DFT results

We ran r2SCAN+SOC on Al2 Ca1 Si2 in P4/nmm and found that its formation energy is -0.18 eV per atom. We ran r²SCAN on Hg1 La1 O1 Sb1 in P4/nmm (remark: without LO-TO splitting) and found that its highest zone-center phonon is 351 cm⁻¹. We ran r²SCAN on Ni3 W1 in Pm-3n and found that its volume is 11.8 Å³ per atom. When orthorhombic LaYO3 in Pnma is calculated with r²SCAN, the static dielectric constant is 39.5. Experiment gives LaYO3 (Pnma) a static permittivity of 29 (film, La2O3 and Y2O3 combined 1:1).